1. Li2HfO3 (space group C2/c): GGA-PBE density 6.553 g cm⁻³, average nearest-neighbor distance 2.066 Å, cell length a 5.439 Å, b-axis lattice constant 8.996 Å, cell length c 5.409 Å, lattice angle β of the conventional cell 113.0 ° [experiment: Li2HfO3 (Cc): density = 6.54 g/cm³ (directly measured, not X-ray density)]
2. PtNiSi (space group I-4m2): GGA-PBE cell length a 3.939 Å, cell length c 5.493 Å
3. Sb2SSeI2 (space group Pmn21), Si substituting for Sb (3-fold site), 1 in 8: PBE+D3(BJ) cell length a 4.039 Å, b-axis lattice constant 8.564 Å, cell length c 10.28 Å, average nearest-neighbor distance at the 3-coordinate dopant site 2.288 Å, change in cell volume per atom -0.611 %
4. HfTaNbC$_3$ (space group Imm2): PET-MAD-S 1.6 (machine-learned potential) average volume per atom 11.5 Å³ per atom
5. δ-AuSn (space group P63/mmc): LDA heat of formation -0.23 eV/atom [experiment: formation enthalpy = -31 kJ/mol (nickel arsenide structure)]
6. K$_2$PdF$_4$ (space group I4/mmm): GGA-PBEsol DOS near E$_F$ (about ±0.2 eV) 0.222 states/eV per atom
7. WO$_2$ (space group P6$_3$/mmc), neutral $\mathrm{O_{i}}$ center, 24-atom host supercell: HSE06@PBE calculated widest DOS gap near the Fermi level E$_F$ 1.775 eV, calculated energy separation between the highest filled and lowest empty states 1.775 eV
8. InGa$_2$P$_3$ (110) (space group Cmc2$_1$), 11.6 Å thick layer: PET-MAD-S 1.6 (machine-learned potential) surface energy σ 0.71 J m-2
9. MgZn$_2$In$_2$O$_6$ (space group R3m): SevenNet-l3i5 (machine-learned potential) compression modulus 128 GPa
10. orthorhombic TiNiSi (001) (space group Pnma), 10.5 Å thick layer: GGA-PBE DOS near E$_F$ (about ±0.2 eV) 0.833 states/eV per atom
11. InGa$_3$Al$_2$N$_6$ (space group Cm), $\mathrm{C_{N}}$ center (next to 3 Al and 1 Ga), substitution level 1/18: GGA-PBE net magnetic moment of the simulation cell (spin only) 0.992 μ_B, largest on-site spin moment 0.262 μ_B
12. TiNbO$_4$ (space group I$\bar{4}$m2): r²SCAN DOS near E$_F$ (about ±0.2 eV) 0.425 states/eV per atom, spin polarisation near the Fermi level 78.50 %, largest on-site spin moment 0.506 μ_B
13. WO$_3$ (space group P4/nmm), neutral $\mathrm{v_{O}}$ center (next to 1 W), 32-atom host supercell: LDA (remark: doubtful) net magnetic moment of the simulation cell (spin only) 0.477 μ_B, largest on-site spin moment 0.114 μ_B
14. ordered Ge$_{0.5}$Si$_{0.5}$O$_2$ (001) (space group C2), 12.7 Å thick layer: HSE06@PBE IP 9.43 eV
15. TaWO$_4$ (010) (space group Cmmm), 3.5 Å thick layer: GGA-PBE average nearest-neighbor distance 1.984 Å, distance between the top and bottom atomic planes of the slab 2.659 Å, shortest interatomic distance 1.928 Å
16. TiS2 (space group P-3m1): GGA-PBE DOS near E$_F$ (about ±0.4 eV) 0.213 states/eV per atom
17. BC8 Si (110), 9.4 Å layer with hydrogen surface passivation: GGA-PBEsol (remark: doubtful: it includes the strain energy of another functional's geometry) γ (relative to bulk and molecular H$_2$) 0.159 J m-2
18. LaMo$_6$S$_8$ (space group R$\bar{3}$), neutral $\mathrm{S_{i}}$ center, 30-atom host supercell: r²SCAN (remark: doubtful) DOS near E$_F$ (about ±0.4 eV) 0.264 states/eV per atom
19. Si$_2$CGe (space group Pmn2$_1$), $\mathrm{B_{C}}$ center, doped with 25% boron: LDA DOS near E$_F$ (about ±0.4 eV) 0.084 states/eV per atom
20. Ga$_2$NAs (11$\bar{2}$0) (space group R3m), 3.6 Å thick layer: GGA-PBE electron affinity χ 3.52 eV
21. MgTiO3, (0001) film, about 9 Å thick, with Si for the outermost Ti: GGA-PBE IP 7.22 eV
22. Ti$_2$Te$_2$P (space group R$\bar{3}$m), two-dimensional crystal, 1 ML: rev-vdW-DF2 DOS near E$_F$ (about ±0.2 eV) 0.478 states/eV per atom
23. LaYRe$_4$Si$_2$C$_2$ (space group Amm2): PET-OMat-S (machine-learned potential) heat of formation -0.46 eV/atom
24. Mo$_6$C$_5$ (space group C2/m), $\mathrm{P_{C}}$ center (site 2 of 3), substitution level 1/15: GGA-PBE DOS near E$_F$ (about ±0.4 eV) 0.589 states/eV per atom
25. stannite Cu2CdGeSe4 (space group I-42m): PBE+D3 calculated energy separation between the highest filled and lowest empty states 0.000 eV
26. rock-salt TiN (110) (space group Fm$\bar{3}$m), 4.5 Å thick layer: GGA-PBEsol vacuum work function 3.29 eV [experiment: TiN (Fm-3m): work function = 3.74 eV]
27. wulfenite (PbMoO$_4$) (space group I4$_1$/a): GGA-PBE heat of formation -1.84 eV/atom [experiment: formation enthalpy = -1.817 eV/atom (wulfenite, 298.15 K)]
28. In$_3$Se$_2$S (space group Cm), two-dimensional crystal, 1 ML: r2SCAN+D3(BJ) average nearest-neighbor distance 2.594 Å, vertical distance between the top and bottom atoms 5.404 Å, cell length a 3.968 Å, b-axis lattice constant 20.58 Å
29. MoTiC$_2$ (11$\bar{2}$0) (space group P$\bar{6}$m2), 7.1 Å thick layer: RPBE DOS near E$_F$ (about ±0.2 eV) 0.541 states/eV per atom
30. Lu$_2$O$_3$ (0001) (space group P$\bar{3}$m1), 11.3 Å thick layer: GGA-PBEsol average nearest-neighbor distance 2.197 Å, distance between the top and bottom atomic planes of the slab 9.754 Å, shortest interatomic distance 2.121 Å
31. trigonal Mg$_3$Bi$_2$, $\mathrm{Sb_{Mg}}$ center (6-fold site), substitution level 1/18: GGA-PBEsol (remark: doubtful) ΔE$_{sub}$ 1.22 eV
32. CsO (010) (space group Immm), 6.4 Å thick layer: HSE06@PBE calculated E$_g$ 2.57 eV